an orthorhombic (Pca2_1) Hf0.5Zr0.5O2(001) ferroelectric capacitor with Ti-terminated TiN(111) electrodes at zero bias (8 cation planes thick, ordered alloy, rock-salt TiN strained to fit the film, abrupt single-domain model, polarization counted from cubic fluorite, with Y in place of all the outermost cations and 1/2 O removed for each outermost cation at its top interface, polarized away from the top interface, planes counted from the interface that the polarization points away from) was studied in r²SCAN+rVV10 (remark: not checked against measurements; the film became distorted at an interface), where its LDOS at EF (cation plane 1) equals 0.070 per eV per cation, its LDOS at EF (cation plane 2) equals 0.0026 per eV per cation, its LDOS at EF (cation plane 3) equals 0.00025 per eV per cation, its LDOS at EF (cation plane 4) equals 5.1e-05 per eV per cation, its LDOS at EF (cation plane 5) equals 0.00042 per eV per cation and its LDOS at EF (cation plane 6) equals 0.0071 per eV per cation. Within r²SCAN with half a core hole, a random O atom in Ga2O3 with an amorphous structure (defectless) (remark: such values missed their lab check; a learned potential made the glass) is found to have an O K-edge XAS onset energy averaged over 64 sites (at a cross section of 0.25 Mb, broadened by 1 eV, aligned to the experimental ZnO peak) of 532.93 eV, a lowest O K-edge XAS onset energy among 64 sites (at a cross section of 0.25 Mb, broadened by 1 eV, aligned to the experimental ZnO peak) of 531.88 eV, a highest O K-edge XAS onset energy among 64 sites (at a cross section of 0.25 Mb, broadened by 1 eV, aligned to the experimental ZnO peak) of 533.96 eV, an O K-edge NEXAFS onset scatter (1σ, N = 64 sites) of 0.41 eV, a photon energy at which the O K-edge absorption cross-section rises to 0.25 Mb (mean of the 3 sites where the absorber is bonded to 2 Ga, 1 eV broadening, calibrated on the experimental ZnO peak) of 532.06 eV and a photon energy at which the O K-edge absorption cross-section rises to 0.25 Mb (mean of the 56 sites where the absorber is bonded to 3 Ga, 1 eV broadening, calibrated on the experimental ZnO peak) of 532.98 eV. Within PBEsol, the band of the rock of CH3 bonded to Si (the highest in wavenumber of 3 such; 3 modes per cell) at the reacting site after the step SiMe3(NMe2) → SiMe3* + NMe2* on bare InAs(110) surface with no adsorbates (1.6 nm² surface cell) (remark: the product may have lower forms) is found to have an intensity-weighted band centre (harmonic) of 815 1/cm. An O atom (bonded to 2 In, 1 Ga and 1 Zn; 3.40 Å from the defect) at an O vacancy (charge 0; the missing O was bonded to 2 In and 2 Ga; nearest metals Ga at 1.6 Å, In at 1.8 Å, In at 2.5 Å, Ga at 2.8 Å and Zn at 2.9 Å) in a-InGaZnO (In:Ga:Zn = 2:3:1) was studied in LAK on r²SCAN geometries (remark: such values missed their lab check; a learned potential made the glass), where its ¹⁷O C_Q equals 1.68 MHz. Mg on Zn's site next to W on In's site in InGaZnO4 (space group P2/m) (Ga and Zn ordered in rows, charge +1, spin 1, on the In site with 6 O at a mean 2.19 Å, about C1 symmetry, nucleus: O with 1 W at 2.02 Å, 1 Mg at 2.05 Å and 2 In at 2.20 to 2.26 Å, 2.02 Å from the atom with the most spin) was studied in HSE06 (remark: sensitive to the k-mesh), where its a_iso(¹⁷O) equals -1.36 MHz, its A_dip(¹⁷O) (A∥ = A_iso + 2A_dip) equals -2.93 MHz, its ¹⁷O quadrupolar coupling constant CQ equals 1.77 MHz, its EFG asymmetry parameter η equals 0.32, its Voronoi spin population of the atom equals 0.050 electrons and its p contribution to the site's PAW-sphere spin magnetisation equals 0.005 electrons. gaseous InCl3(NCMe) (name: (acetonitrile)trichloroindium) was studied in binary-encounter-Bethe (BEB) theory on G0W0 levels//ωB97X-D3(BJ) (remark: not checked against measurements), where its position of the maximum in the electron ionisation cross-section equals 72 eV. Within rev-vdW-DF2, a bilayer of GaSe-type GaInTe2 (Te-In-Ga-Te from the bottom) on GaSe-type GaInTe2 (Te-Ga-In-Te from the bottom) sliding from AbbA BaaB to AbbA CbbC stacking (stacking written from the bottom layer up, anion sites capitalized) (remark: not checked against measurements) is found to have a unit-cell parameter frozen at the single-layer value of 4.205 angstrom. Within r²SCAN ΔSCF, a Ga atom (neighbours O at 1.85, 1.90, 2.04, 2.30 and 2.32 Å; H at 1.62 Å; nearest metal In at 2.96 Å; 1.62 Å from the defect) at interstitial H (charge -1; as H on metal; nearest metals Ga at 1.6 Å, In at 2.1 Å, Ga at 2.8 Å, Ga at 2.8 Å and Ga at 2.8 Å) in a-InGaO (In:Ga = 1:2) (remark: not checked against measurements; a learned potential made the glass; usually not the lowest form at this charge; without the cell's charged background, about 0.2 eV higher per unit of positive charge) is found to have a ΔBE(Ga 2p) relative to the Ga mean in the defect-free film of -0.20 eV. Within PBE0-D3(BJ)//ωB97X-D3(BJ), the gas-phase silylation SnCl4 + Si2Cl6 → Sn(SiCl3)Cl3 + SiCl4 (remark: not checked against measurements) is found to have a ΔH‡(298 K) relative to separated reactants on the singlet surface of 246.6 kJ/mol. A Zr atom (in C9H24N3Zr; bonded to 3 N, H and C, and to 2 O of the surface) of reacted Zr(NEtMe)4 (split into C9H24N3Zr (on Mo and O) and C3H8N (on Mo)) on 0.5 ML O(3-fold hollow)/Mo(110)-(2×1) (adsorbed at a surface density of 0.55 × 10¹⁴ per cm²) was studied in PBEsol ΔSCF on r²SCAN+rVV10 geometries (remark: its lab check passed, but had no case like this; its calibration, in a metal, may not carry over; other products may be lower; less sure for a transition metal in a compound), where its binding energy of the Zr 3d5/2 photoemission line (zero at the Fermi level, calibrated using one measured line) equals 180.31 eV. An O atom (bonded to 1 Ga and 2 Zn; to 2 Ga and 1 Zn without the defect; 3.77 Å from the defect) at interstitial H (charge -1; as a hydroxyl; nearest metals Zn at 2.2 Å, Zn at 2.4 Å, Zn at 2.4 Å, Zn at 2.5 Å and Zn at 2.6 Å) in amorphous Ga-Zn oxide (Ga:Zn = 1:2) was studied in HSE06 on r²SCAN geometries (remark: such values missed their lab check; a learned potential made the glass; metals trap two of the electrons, and in HSE06 such forms are almost never as stable as charge +1; includes a lasting rearrangement of the glass; the sign means little, as η is near 1), where its ¹⁷O C_Q equals -4.27 MHz. a free-standing Hf0.5Zr0.5O2 slab (parent phase: monoclinic P21/c, orientation: (-111), cation layers: 6) (alternating Hf/Zr cation planes, unpassivated, 2 Dy_Hf + 1 V_O per 44 Å² surface cell, dopants in the top cation layer) was studied in r²SCAN+rVV10 (remark: not checked against measurements), where its mean effective coordination number (ECoN) of Dy equals 5.45, its mean Dy bond distance equals 2.250 angstrom, its average Bader charge of Dy equals 2.11 e, its smallest dysprosium–dysprosium spacing equals 3.50 angstrom, its distance from the O vacancy to the nearest Dy atom equals 2.13 angstrom and its average change in host bond vectors far from the dopant sites equals 0.01 angstrom.